Simulation summary

HSE06 run on CaMnRhGe2 (I-4m2) finished: calculated band-gap energy = 0.0 eV
HSE06 run on AgCdInF6 (P42nm) finished: calculated minimum direct band gap = 3.14 eV, calculated band gap including spin-orbit coupling = 2.93 eV
r2SCAN run on ZrNiP2 (P4/nmm) finished: imaginary part of the dielectric constant due to interband transitions at 0.5 eV = 60, imaginary part of the dielectric constant due to interband transitions at 0.75 eV = 53, imaginary part of the dielectric constant due to interband transitions at 1 eV = 49, imaginary part of the dielectric constant due to interband transitions at 1.25 eV = 34, imaginary part of the dielectric constant due to interband transitions at 1.5 eV = 29, imaginary part of the dielectric constant due to interband transitions at 2 eV = 21
r²SCAN+rVV10 run on Cs2SnTeSe2 (C2/m) finished: principal EFG component V_zz at the Sn site = -11.7 ×10²¹ V/m², η of the EFG at Sn = 0.85, principal EFG component V_zz at the Te site = 60.7 ×10²¹ V/m², η of the EFG at Te = 0.10
r²SCAN shifted to the HSE06 gap run on Tl2CuF4 (I4/mmm) finished: long-wavelength refractive index = 1.78, electronic dielectric constant = 3.15, n(589 nm) = 1.81, double refraction at long wavelengths = 0.005, birefringence Δn at 589 nm = 0.004, reciprocal dispersive power = 34
r2SCAN run on Fe3Co (P-1) finished: n(Fe 3d) per atom summed over filled states = 6.8, centroid of the occupied Fe 3d PDOS (E_F = 0) = -2.53 eV, n(Co 3d) per atom summed over filled states = 7.8, centroid of the occupied Co 3d PDOS (E_F = 0) = -2.68 eV
r²SCAN+U run on CrIrO4 (I4_1md) finished: cell volume per atom = 10 Å³/atom
r2SCAN run on CoAsP (P2_1/c) finished: ratio of bulk to shear moduli (K/G) = 1.29, longitudinal sound velocity = 7.05 km s⁻¹, shear wave velocity = 4.35 km s⁻¹, v_m = 4.80 km s⁻¹, Debye characteristic temperature = 591 K, κ_ph,min = 1.5 W/(m·K)
r2SCAN run on K2TiO3 (potassium metatitanate) (Cmcm) finished: ΔE(VB1–VB2) = 0.00 eV
r2SCAN run on YAgAuAl (F-43m) finished: G = 14.0 GPa, Young's modulus (Y) = 40.3 GPa, Poisson's ratio ν = 0.43, mass density = 8.94 g/cm^3, inverse volume compressibility = 102 GPa, A^U = 0.14
r2SCAN run on CaPd7Sb2 (I4/mmm) finished: resistivity–mean free path product along the worst axis = 19.4 ×10⁻¹⁶ Ω m²
r2SCAN run on CaHfAsP (R3m) finished: C_abs/V of a small sphere in water (400–700 nm) = 17 μm²/μm³, C_abs/V of a small sphere in water (700–1350 nm) = 3.2 μm²/μm³
r2SCAN run on FrIn3 (I-4m2) finished: ΔH_f = -0.3 eV per atom
r2SCAN run on Ag3Au7Sn2 (P2/m) finished: partial DOS of Ag 4d states at E_F per eV and Ag atom = 0.050, partial DOS of Au 5d states at E_F per eV and Au atom = 0.10, partial DOS of Sn 5s states at E_F per eV and Sn atom = 0.10, partial DOS of Sn 5p states at E_F per eV and Sn atom = 0.57
r²SCAN+U+rVV10 run on Mn2I3Cl (C2/m) finished: closest Mn–Cl contact distance = 2.57 Å, closest Mn–I contact distance = 2.84 Å
r2SCAN run on YPd3Au9 (C2/m) finished: ΔH_f = -0.3 eV per atom